DFT results

| crystal | space group | theory | result |
|---|---|---|---|
| SnInHf4 | Cmmm | r2SCAN meta-GGA | nearest neighbours (Hf–In) 3.04 Å; nearest neighbours (Hf–Sn) 3.04 Å |
| La3GeN | P4/mbm | r2SCAN+rVV10 | nearest neighbours (La–N) 2.52 Å; nearest neighbours (La–Ge) 3.20 Å |
| RbCs4I5 | I4/mmm | r2SCAN+rVV10 | nearest neighbours (Rb–I) 3.69 Å; nearest neighbours (Cs–I) 3.77 Å |
| TaSmCa2O6 | Pc | r2SCAN meta-GGA | nearest neighbours (Ta–O) 1.98 Å; nearest neighbours (Ca–O) 2.25 Å; nearest neighbours (Sm–O) 2.29 Å |
| Sn4Zn3Ba2Ge | P-4m2 | r2SCAN meta-GGA | nearest neighbours (Zn–Sn) 2.69 Å; nearest neighbours (Sn–Ge) 2.80 Å; nearest neighbours (Ba–Zn) 3.61 Å |
| Ir5NiSc6 | Cmmm | r2SCAN meta-GGA | nearest neighbours (Sc–Ir) 2.75 Å; nearest neighbours (Sc–Ni) 2.76 Å |
| InSrTl2Cl5 | Cmc21 | r2SCAN+rVV10 | nearest neighbours (In–Cl) 2.83 Å; nearest neighbours (Sr–Cl) 2.85 Å; nearest neighbours (Tl–Cl) 3.00 Å |
| Zr2RhSi | Pmc21 | r2SCAN meta-GGA | nearest neighbours (Rh–Si) 2.57 Å; nearest neighbours (Zr–Rh) 2.73 Å; nearest neighbours (Zr–Si) 2.76 Å |